Task: estimate the r2SCAN result for Pb substituting for Fe in KFeO2 (I-42d) (1 in 8).
Answer: net spin magnetisation per cell 4 Bohr magnetons and maximum atom-resolved spin moment 3.663 Bohr magnetons

Task: estimate the PET-OMat-S (machine-learned potential) result for Cl_N⁰ in Sr₂N₂Cl (C2/c) (30-atom cell, chemical potentials of the pure elements).
Answer: E_form 0.67 eV

Q: What does LDA (VWN) give for PbCdSn2Se2S2 (C2/m) (remark: doubtful: the gap is so narrow that the bands may be inverted)?
A: The hole effective mass mh* harmonically averaged over directions is 0.227 m_0.

Task: estimate the HSE06 result for the (110) face of La₂BiTe (I4₁/amd) (9.2 Å thick layer) (remark: doubtful: it includes the strain energy of another functional's geometry).
Answer: surface energy σ 0.83 J/m2

Q: What does HSE06 give for the (111) surface of Ti2Rh6B (Fm-3m) (4.5 Å film)?
A: The workfunction is 4.99 eV.

Q: What does r2SCAN give for Mg₄Pt₅Al (P4/mmm)?
A: The V/N is 15.3 Å³/atom.

Task: estimate the optB88-vdW result for V_Ba⁰ in Ba₄Sb₃ (I4̄3d) (periodic cell with 28 atoms).
Answer: D(E) averaged from about 0.4 eV below to about 0.4 eV above EF 1.044 states/eV per atom

Q: What does PBEsol give for In₂Ga₂S₃Se₃ (R3)?
A: The C33 is 107.7 GPa, the C44 is 11.61 GPa and the Hill-averaged Poisson ratio is 0.385.